DFT results

Within HSE06 + SOC, hole carriers in rhombohedral ordered Ba0.5Ca0.5Te in R-3m is found to have a Seebeck coefficient at 600 K (doping 1e+18 per cm³) of 540 μV/K, a Seebeck coefficient at 600 K (doping 1e+19 per cm³) of 345 μV/K, a Seebeck coefficient at 600 K (doping 1e+20 per cm³) of 170 μV/K and a Seebeck coefficient at 600 K (doping 1e+21 per cm³) of 55 μV/K.